Compound  Symmetry  Theory  Remark  Energy of formation [eV per atom]
MgTiIrZn  F$\bar{4}$3m  GGA-PBEsol  -  -0.4
CaVMnP$_{2}$  I$\bar{4}$m2  MACE-MPA-0 (machine-learned potential)  doubtful: it relaxed to a cell whose proportions differ from the given one's by over 8%  -0.8
YGaCO  P6$_{3}$mc  RPA@r2SCAN  -  -1.6
Zr$_{2}$TiRh  P4/mmm  GGA-PBEsol  -  -0.4
TaNbSiC$_{3}$  P3m1  SCAN+rVV10  -  0.0
YScAl$_{2}$N$_{4}$  C2/m  GGA-PBEsol  -  -1.5
KSe$_{8}$  I$\bar{4}$m2  HSE  -  -0.1
TaRh2  P63/mmc  GGA-PBEsol  -  -0.5
Ba$_{2}$Ni$_{3}$  P$\bar{3}$m1  HSE  -  0.0
TiPtPd2  P4/mmm  GGA-PBEsol  -  -0.8
AuNiP  P4/nmm  r²SCAN  -  -0.1
HfAg$_{2}$  P6/mmm  RPA@r2SCAN  -  0.1